Calculated properties

Calculations on Mg2TiVIr2Zn2 (P-4m2, No. 115) (superlattice with a 1 + 1 repeat) with DFT (PBEsol) yield a mean atomic volume of 14.5 A^3/atom.
With DFT (PBEsol), we obtain for Ni2MnFe (Pmmm, No. 47) (superlattice with a 3 + 3 repeat) (remark: doubtful) a mean atomic volume of 10.9 A^3/atom.
With DFT (PBEsol), we obtain for Zn2C3 (C2/m, No. 12) a mean atomic volume of 11.4 A^3/atom.
Calculations on GdYIn2Al4 (P4/mmm) (1 + 1 superlattice) with PET-OMat-S (machine-learned potential) yield a mean atomic volume of 21.4 A^3/atom.
With DFT (PBEsol), we obtain for TiNb (P-6m2) (1 + 1 superlattice) a mean atomic volume of 17.3 A^3/atom.
With r2SCAN meta-GGA, we obtain for SrMg3Ag2 (P6/mmm, No. 191) a mean atomic volume of 24.1 A^3/atom.
Calculations on MnRuAs2P2 (P2, No. 3) (superlattice with a 2 + 2 repeat) with DFT (PBEsol) yield a mean atomic volume of 14.8 A^3/atom.
Calculations on AuIn (Pnma) with r2SCAN meta-GGA yield a mean atomic volume of 21.3 A^3/atom.
Calculations on Cu3Ag3Sn2 (P2_1/m, No. 11) (superlattice with a 2 + 2 repeat) with PET-OMat-S (machine-learned potential) yield a mean atomic volume of 17.1 A^3/atom.
Calculations on Y2AgMg (Fm-3m, No. 225) with DFT (PBEsol) yield a mean atomic volume of 24.6 A^3/atom.
With DFT (PBEsol), we obtain for Sn2Ge2SPoTe2 (Fmm2) (1 + 1 superlattice) a mean atomic volume of 28.5 A^3/atom.
Calculations on VCoSi2 (P4/nmm, No. 129) with PET-OMat-S (machine-learned potential) yield a mean atomic volume of 12.4 A^3/atom.
Calculations on TaNb5 (P-3m1, No. 164) with PET-OMat-S (machine-learned potential) yield a mean atomic volume of 18.3 A^3/atom.
With DFT (PBEsol), we obtain for NbVMoAl (Ama2, No. 40) a mean atomic volume of 15.2 A^3/atom.
Calculations on CdHgC2N4 (R-3m) (2 + 2 superlattice) with PET-MAD-S 1.6 (machine-learned potential) yield a mean atomic volume of 13.6 A^3/atom.
With r2SCAN meta-GGA, we obtain for Fe2Pt3Co (P4/mmm, No. 123) a mean atomic volume of 13.7 A^3/atom.